We ran LDA on neutral antisite Te on the Co sublattice in orthorhombic CoGeTe in Pbca (24-atom host supercell) (remark: doubtful) and found that its M_tot per cell is 0.000 μ_B and its largest local magnetic moment (spin contribution) is 0.000 μ_B. We ran r²SCAN+D3(BJ)-ATM on a Br atom occupying an O lattice site (site 3 of 4) in orthorhombic La3AlO6 in Cmc21 (1 out of 24) and found that its M_tot per cell is 1 μ_B and its largest local magnetic moment (spin contribution) is 0.068 μ_B. When β-USi2 in P6/mmm is calculated with LDA, the D(E) averaged from about 0.2 eV below to about 0.2 eV above E_F is 1.960 states/eV per atom, the average Fermi velocity is 1.661 10⁵ m/s, the spin polarisation of the electronic states near the Fermi level is 41.01 % and the largest local magnetic moment (spin contribution) is 1.077 μ_B. When YAlCO in R-3m is calculated with r²SCAN+D3(BJ)-ATM, the electron effective mass m* is 0.39 m0.